In3Ga2As5 (Cm), -3% biaxial strain in the (100) plane; MACE-MPA-0+D3(BJ) (machine-learned potential); volume: 25.5 A^3/atom